First-principles data

Within r2SCAN+rVV10, H2S adsorbed on bare GaSb(110) (coverage 0.63 per nm², intact) is found to have a min. d(S–Ga), adsorbate S to surface Ga of 2.55 Å and a largest adsorption-induced change in S-H bond length of 0.024 Å.
H<sub>2</sub>S on clean GaP(110) (coverage 0.80 per nm², intact) was studied in r2SCAN+rVV10, where its min. d(S–Ga), adsorbate S to surface Ga equals 2.48 Å and its largest adsorption-induced change in S-H bond length equals 0.036 Å.
Within r2SCAN+rVV10, EtSH adsorbed on amorphous InGaZnO4 with 6.9 OH per nm² (coverage 0.86 per nm², intact) (remark: one small patch, and a learned potential made the glass; the surface is metastable, as it has a lower form) is found to have a min. d(S–Ga), adsorbate S to surface Ga of 2.65 Å, a shortest H-bond distance r(H···O), adsorbate S-H donor of 1.99 Å and a largest adsorption-induced change in S-H bond length of 0.013 Å.